Computed values

* vitreous Si4O5N2, reaction Si-O + NH3 → Si-NH2 + H-O of one molecule with one Si-O bond, attack on Si bonded to 3 O and 1 N, cleaving one typical 1.61 Å bond to O that bridges 2 Si at 149°: r²SCAN on r²SCAN+rVV10 geometries (remark: barely checked against measurements; a learned potential made the glass; probably about 0.2 eV too low, to judge by coupled cluster on molecules) transition-state energy (relative to the free gas and the empty glass) 2.97 eV, activation barrier (from the molecule's lowest state beside the bond) 2.43 eV
* initially bare (110)-oriented rutile TiO2 after replacement of 5.2 × 10¹⁴ O atoms/cm² with 2 F per atom removed, removal of one surface atom as TiF4(g), 1.15 nm² surface cell: RPBE//r²SCAN+rVV10 (remark: not checked against measurements; an upper bound; sensitive to the slab's thickness) removal energy (at the easiest site found, with any ligands taken from the surface) 0.69 eV
* the gas-phase dissociative electron attachment e⁻ + BHBr2 → BHBr + Br⁻: B2GP-PLYP-D3(BJ)//ωB97X-D3(BJ) (remark: not checked against measurements) thermochemical threshold energy at 0 K 1.11 eV
* bixbyite In2O3 (Ia-3, cubic), native O interstitial (O(i)), charge +2, atom: O with 2 O at 1.44 to 1.46 Å and 1 In at 2.40 Å, part of the defect: r²SCAN ΔSCF (remark: such values missed their lab check; less sure, as charge may have moved towards the hole) core-level O 1s binding-energy shift (relative to the perfect crystal) 5.85 eV, final-state (screening) part of the O 1s shift (relative to the perfect crystal) 0.28 eV
* CaF2 (Fm-3m), vacancy of Ca next to a vacancy of F, charge -1, atom: Ca with 7 F at 2.22 to 2.35 Å, 2.5 Å from the defect: PBEsol ΔSCF on r²SCAN geometries (remark: such values missed their lab check, which had only other elements) core-level Ca 2p binding-energy shift (relative to the perfect crystal) -0.45 eV
* hexagonal SiC (4H, P6₃mc) with 1.3×10²¹ Ga atoms/cm³ occupying 2.78% of the Si positions, ordered array of neutral impurities on hexagonal (h) sites, 4 nearest-neighbor C, pure host's r2SCAN lattice, local symmetry 3m, spin-orbit coupling neglected: LAK on r²SCAN geometries (remark: not checked against measurements; another form is close in energy, and other methods may prefer it; the mass is rough, as the band is strongly mixed) band velocity relative to the undoped band's (corrected for the array's band folding, at the Fermi surface) 0.92
* the gas-phase dissociative electron attachment e⁻ + Se(CF3)Cl → SeCl⁻ + CF3: PBE0-D3(BJ)//ωB97X-D3(BJ) (remark: not checked against measurements) thermochemical threshold energy at 0 K 0.07 eV
* wurtzite GaN (P63mc), Re on Ga's site, net spin 1 μB at charge +3 and 2 μB at charge +2: HISS (remark: such values missed their lab check) vertical emission energy if radiative (electron capture at charge +3) 2.73 eV, vertical photoionization energy (hole release from charge +3) 1.33 eV
* reaction of adsorbed NH3 with adsorbed F to produce adsorbed NH2 and HF on the Mo/N-terminated (001) surface of β-Mo2N: rev-vdW-DF2 (remark: not checked against measurements; the program warned about an electronic state) reaction energy (each species adsorbed separately) 1.17 eV
* reaction W(N(CH3)2)* + H* → W* + HN(CH3)2* on W(110): harmonic transition-state theory on rev-vdW-DF2 (remark: this method missed its lab check on barriers; the saddle is only one stage's, and another may be higher; DFT didn't follow the whole path) log10 of the forward rate constant in s⁻¹ (200 °C, per site at unit coverages) -0.9, log10 of the forward rate constant in s⁻¹ (300 °C, per site at unit coverages) 1.7, log10 of the forward rate constant in s⁻¹ (400 °C, per site at unit coverages) 3.5, log10 of the backward rate constant in s⁻¹ (300 °C, per site at unit coverages) 8.1
* clean C54-TiSi2(001), tricarbonyl(2,3-dimethylbutadiene)ruthenium adsorbed, A = 1.57 nm², P = 10 Pa: transition-state theory on optB88-vdW//r²SCAN+rVV10 (remark: not checked against measurements; the slab has a lower form) log10 of the equilibrium fractional coverage by the intact molecule, ignoring reactions (250 °C) 0.0
* interstitial F at the (211) twin boundary in θ-CuAl2, one impurity atom per 0.74 nm²: RPBE (remark: not checked against measurements) Rice-Wang change in the work of separation per solute atom (negative if embrittling) (solute at its most stable site on either fracture surface) -1.16 eV
* breaking of the silicon-silicon bond in Si(OH)3-SiH2OH (a molecular model of silicon) by the HF2⁻ ion in water, 3 added explicit waters, c(etchant) = 1 mol/L, along the associative path: DLPNO-CCSD(T)/CBS//B3LYP-D4 plus ωB97M-V/SMD solvation (remark: this method missed its lab check) Gibbs energy barrier at 25 °C (largest rise from the reactants or any minimum reached first) 70.5 kJ/mol, log10 of the Eyring rate per bond in s⁻¹ (25 °C, 1 mol/L of etchant) 0.4
* ReBe2 (P63/mmc), (11-20) top surface, current in that plane and perpendicular to [0001], single crystal with fully diffuse surfaces: r²SCAN + a Boltzmann size-effect model (remark: not checked against measurements; its bulk resistivity comes from a calculation that missed its lab check) square-wire resistivity at 295 K (5 nm wide) 37.7 μΩ cm, square-wire resistivity at 295 K (10 nm wide) 27.2 μΩ cm, square-wire resistivity at 295 K (20 nm wide) 22.0 μΩ cm
* removal of a neutral CF3 fragment from Ga(CF3)3⁺ in vacuum to leave Ga(CF3)2⁺: ωB97M-V//ωB97X-D3(BJ) (remark: not checked against measurements) dissociation energy at 0 K 0.55 eV
* single gas-phase pair of neutral Cr and Ru atoms, vs. Ecm, classical scattering on the repulsive part of V(r), lowest state found: scalar-relativistic MP2 (remark: not checked against measurements; less sure, as one determinant describes the pair poorly; far from CCSD(T), as second order isn't enough) momentum-transfer cross section (at 100 eV) 3.53 Å², momentum-transfer cross section (at 300 eV) 2.34 Å², momentum-transfer cross section (at 1000 eV) 1.35 Å², momentum-transfer cross section (at 3000 eV) 0.709 Å²
* Au (Fm-3m), W on Au's site at the 1/2⟨110⟩ 60° dislocation, Burgers vector 1/2⟨110⟩, line along ⟨110⟩, glide plane (111), one defect per 8.7 Å of line: RPBE on PBEsol geometries (remark: the same calculation in r2SCAN missed its lab check in other metals; only the best place tried, as it's hardly bound or is repelled) binding energy to the dislocation (positive if they attract) -0.01 eV
* cyclo[C(C(CH2)(CH3))CHCHC(CH3)CHCH]* on Ru(0001): rev-vdW-DF2 (remark: this method missed its lab check on binding energies) harmonic free energy of adsorption at 10 Pa (200 °C) -2.48 eV, harmonic free energy of adsorption at 10 Pa (300 °C) -2.15 eV, harmonic free energy of adsorption at 10 Pa (400 °C) -1.82 eV
* a free-standing (001) film of 3 cation layers cut from tetragonal (P42/nmc) HfO2, indexed on a 3.6 × 3.6 × 5.2 Å cell, bare, held to its symmetry: r²SCAN+rVV10 (remark: not checked against measurements; keeps its phase only while its symmetry is held; the k-mesh can miss a band edge) ionisation energy (mean of both faces) 7.69 eV, electron affinity (mean of both faces) 3.38 eV, computed band gap (counting any surface states) 4.30 eV
* bare Pt(111), reaction HfCl4 → HfCl3* + Cl* at a full inhibitor layer of aniline (bound by aniline → aniline*; 1.8 per nm²), 1.67 nm² cell, gas at 10 Pa: transition-state theory on optB88-vdW//r²SCAN+rVV10 (remark: not checked against measurements; from a constrained structure, not a true saddle; the top may be a constrained point on the way into the layer; with estimated vibrations) Arrhenius activation energy of the reaction from the adsorbed state (250 °C) 0.47 eV, log10 of the rate constant of the reaction from the adsorbed state in s⁻¹ (250 °C) 9.0, log10 of the reverse rate constant in s⁻¹ (250 °C) 4.2, log10 of the forward rate per site in s⁻¹, ignoring the reverse reaction (250 °C) 4.1
* (0001) face of beta-Si3N4 carrying 6.0 NH2 sites and 6.0 NH sites per nm², band of the bend of NH bonded to two Si (the lower in wavenumber of 2 such; one mode per cell) at the reacting site before the step N-H* + Hf(NMe2)4 → N-Hf(NMe2)3* + HNMe2, cell area 1.5 nm²: r²SCAN+rVV10 (remark: not checked against measurements) infrared intensity (per cell, field normal to the surface) 1.1 km/mol
* RhCl(CO)2* dissociation to Rh(CO)2* + Cl* on CH3/Rh(111) with 6.0 CH3 species/nm², surface cell area 1.01 nm²: harmonic transition-state theory on optB88-vdW//rev-vdW-DF2 (remark: the same calculation in rev-vdW-DF2 missed its lab check on clean surfaces' barriers; the layer rearranges into a higher form than its reference, and a lower one may exist; the search may have missed a lower arrangement of the layer; may be too fast, as any rise to the separated fragments isn't counted) log10 of the forward rate constant in s⁻¹ (200 °C) 9.5, log10 of the forward rate constant in s⁻¹ (300 °C) 10.2, log10 of the forward rate constant in s⁻¹ (400 °C) 10.6, log10 of the reaction probability per collision from the gas (300 °C, if the layer doesn't block it) 0.0
* CO2_ads → CO_ads + O_ads on aluminum-terminated Al3Ti(110): r²SCAN+rVV10//rev-vdW-DF2 (remark: not checked against measurements) reaction energy (each species adsorbed separately) -1.58 eV
* α-cristobalite SiO2(101) with 4.9 single silanols per nm², after replacing 1.2 OH per nm² by Cl, 1.63 nm² surface cell: r²SCAN+rVV10 mean Bader charge before the modification (surface Si bonded to 1 Cl of the added atoms) 3.35 e, mean Bader charge after the modification (surface Si bonded to 1 Cl of the added atoms) 3.30 e, mean length of the intact back bonds to O before the modification (surface Si bonded to 1 Cl of the added atoms) 1.618 Å, mean length of the intact back bonds to O after the modification (surface Si bonded to 1 Cl of the added atoms) 1.611 Å